Computed values

compound & symmetry & case & functional & result & experiment \\
\hline
NaCl-type AgCl(001) slab & - & thickness t = 10.9 Å & DFT-PBEsol & ionization energy 5.46 eV & AgCl (Fm-3m): ionisation energy 6 eV (photoemission threshold) \\
CuAl2-type Zr$_2$Ni(101) slab & - & thickness t = 8.2 Å & DFT-PBE & surface energy σ 1.75 J/m^2 & - \\
Al4PAs2Sb & Pmm2 & - & DFT-PBEsol & a-axis lattice constant 4.061 Å; lattice parameter b 8.142 Å; c lattice constant 5.732 Å & - \\
BeGeAs$_2$ & R3m & - & DFT-PBE & heat of formation -0.13 eV/atom & - \\
TaVNb$_2$S$_8$ & - & free-standing 2D crystal & DFT-PBEsol & DOS near E$_F$ (about ±0.4 eV) 0.537 states/eV per atom; near-E$_F$ spin polarization 16.90 %; max. atomic spin moment m$_s$ 1.100 μB & - \\
ordered GeS$_{0.75}$Se$_{1.25}$(100) slab & C2 & thickness t = 15.3 Å & DFT-PBE & ionization energy 5.75 eV & - \\
ordered W$_{0.5}$Mo$_{0.5}$GeSi & - & (100)-oriented slab, ca. 8 Å thick, in the ordered crystal's own setting, outermost Ge sites occupied by V & DFT-PBEsol & DOS near E$_F$ (about ±0.2 eV) 0.788 states/eV per atom; near-E$_F$ spin polarization 19.28 %; max. atomic spin moment m$_s$ 0.896 μB & - \\
ordered In$_{0.25}$Al$_{0.75}$As$_{0.5}$P$_{0.5}$ & C2 & - & DFT (r2SCAN) & atomic volume 22.9 Å^3/atom & - \\
In$_3$Ga$_3$Se$_2$Te$_4$ & Cm & - & HSE06@PBE & theoretical VBM–CBM gap 1.15 eV & - \\
ScGeSbTe$_4$ & R3m & Sb-site Hg (HgSb), substitution level 1/4 & rVV10 & substitutional energy 0.15 eV & - \\
BaTaNb$_2$O$_6$ & Amm2 & neutral missing Nb atom (VNb), supercell of 30 atoms & DFT-PBE & DOS near E$_F$ (about ±0.4 eV) 0.202 states/eV per atom & - \\
ordered Sc$_{0.5}$In$_{0.5}$N & Pmmn & neutral missing In atom (VIn), 32-atom host supercell, chemical potentials taken from the elemental phases & PET-OMat-S (machine-learned potential) & defect formation energy 4.01 eV & - \\